* HfFeCoGa (F-43m), Ni-for-Co substitution, site fraction 1/8: vdW-DF-cx density of states within about 0.4 eV of the Fermi energy 0.560 states/eV per atom
* HfZrNb2N4 (C2/m): PET-OMat-S (machine-learned potential) formation energy -1.4 eV atom⁻¹
* PtNiAl3 (P3m1), Co-for-Pt substitution (site 2 of 3), site fraction 1/12: PBEsol density of states within about 0.4 eV of the Fermi energy 0.250 states/eV per atom
* RuIr3 (P-6m2), Pt-for-Ir substitution (next to 12 Ir), site fraction 1/27: r²SCAN density of states within about 0.4 eV of the Fermi energy 1.002 states/eV per atom